DFT results

According to PBEsol on HSE06 geometries, v_{Ge}–F_{O} in rutile GeO₂ (charge -2, spin 1/2, about Cs symmetry, nucleus: Ge with 6 O at 1.74 to 1.97 Å, 1.91 Å from the atom with the most spin) has a quadrupole coupling eQVzz/h of ⁷³Ge of 28.6 MHz and a net spin on the atom (in its Voronoi cell) of -0.007 electrons.

According to PBEsol on HSE06 geometries, Ge_{Si}–C_{O} in quartz (O₂Si) (P3₂21, no. 154) (charge -1, spin 1/2, about C1 symmetry, nucleus: Ge with 3 O at 1.78 Å and 1 C at 1.82 Å, part of the defect, 1.82 Å from the atom with the most spin) has a quadrupole coupling eQVzz/h of ⁷³Ge of 68.8 MHz and a net spin on the atom (in its Voronoi cell) of 0.035 electrons.